Crystal & Space group & Case & Functional & Remark & Result \\
\hline
ScHf$_{3}$N$_{2}$ & P$\bar{3}$m1 & neutral Sc-on-Hf antisite, 36-site supercell & vdW-DF2 & - & density of states within about 0.4 eV of the Fermi level 0.741 states/eV per atom \\
V$_{2}$NbTa$_{2}$C$_{5}$ & I4/mmm & - & DFT-PBEsol & - & elastic constant C33 710.8 GPa; elastic constant C44 176.7 GPa; Poisson's ratio (Hill average) 0.226; longitudinal speed of sound in a polycrystal 7.821 km/s; transverse speed of sound in a polycrystal 4.655 km/s; elastic Debye temperature 707.5 K \\
Ra$_{2}$CaPtO$_{6}$ & Fm$\bar{3}$m & neutral vacancy on the Ca sublattice, 40-atom cell, chemical potentials of the pure elements & DFT-PBEsol & - & formation energy 7.70 eV \\
AgPb$_{2}$ClBr$_{4}$ & C2/m & - & hybrid DFT (HSE06) & - & calculated smallest direct gap 2.995 eV \\
GdCoPb$_{2}$Si & Fmm2 & - & PET-OMat-S (machine-learned potential) & - & elastic Debye temperature 187.1 K \\
Ti$_{3}$MoSi$_{4}$ & Cmc2$_{1}$ & neutral Ti-on-Mo antisite, 32-site supercell & MS-PBEl & - & density of states within about 0.4 eV of the Fermi level 0.515 states/eV per atom \\
Pd$_{2}$AuZn & P4/mmm & - & DFT (r2SCAN) & - & density of states within about 0.4 eV of the Fermi level 0.259 states/eV per atom \\
V$_{5}$Sb$_{4}$ & I4/m & (110) facet, film thickness 20.7 Å & PET-OMat-S (machine-learned potential) & - & surface energy 0.50 J/m2 \\
GaAl$_{2}$P$_{2}$As & I$\bar{4}$m2 & substitutional Pb on the Al site, doped with 10% lead & DFT (LDA) & - & net spin moment of the cell 0.993 μB; largest spin moment on one atom 0.203 μB \\
Pd6SiSb2 & P-62m & (10-10) surface, 12.1 Å film & hybrid DFT (HSE06) & doubtful: it includes the strain energy of another functional's geometry & surface energy 0.80 J/m2 \\
BaMgBiH & P3m1 & - & DFT (r2SCAN) & - & volume 26.9 Å³/atom \\
Cd$_{5}$Hg$_{2}$Se$_{7}$ & P1 & neutral Hg-on-Se antisite (site 5 of 7), 28-atom cell, chemical potentials of the pure elements & PET-OMat-S+D3(BJ) (machine-learned potential) & - & formation energy 2.73 eV \\
Sr3V2O8 & R-3m & Rh substituting for Sr (10-fold site), 1 in 6 & r²SCAN+D3(BJ) & doubtful: differences from other cells or methods may come from unequal k-meshes, smearings or other settings & largest spin moment on one atom 2.204 μB \\
Ca2Pt3PdZn4 & P-4m2 & Cd substituting for Zn (site 2 of 3), 1 in 16 & r²SCAN+D3(BJ) & - & density of states within about 0.4 eV of the Fermi level 0.302 states/eV per atom \\
CaF$_{2}$ & Fm$\bar{3}$m & substitutional Ni on the Ca site, 1 of 8 replaced & DFT (r2SCAN) & - & lattice constant a 5.381 Å; change in volume per atom -3.158 % \\
ZrPd$_{2}$Cu & - & thin film exposing the (100) face, ~8 Å thick ({110} of the parent tetragonal lattice), outermost Cu replaced by Ni & hybrid DFT (HSE06) & - & work function 4.01 eV \\